DFT results

crystal, space group, system, method, remark, result
Si2CN4, Aea2, Pd on Si's site, r2SCAN meta-GGA, this charge state isn't settled, "nearest-neighbour Pd–N distance, charge state +2 1.95 Å; magnitude of the Pd displacement from its lattice site for defect charge +2 0.36 Å"
YAl3N4, Cm, "Pd on Y's site, an ordered alloy", HSE06 hybrid DFT, -, "nearest-neighbour Pd–N distance, charge state -1 2.11 Å; magnitude of the Pd displacement from its lattice site for defect charge -1 0.11 Å; nearest-neighbour Pd–N distance, charge state -2 2.08 Å; magnitude of the Pd displacement from its lattice site for defect charge -2 0.50 Å; nearest-neighbour Pd–N distance, charge state -3 2.08 Å; magnitude of the Pd displacement from its lattice site for defect charge -3 0.67 Å"